Simulation summary

Zr2Hf2PtSe10 in #156 was studied in HSE (remark: doubtful: it includes the strain energy of another functional's geometry), where its E_f equals -1.33 eV atom⁻¹.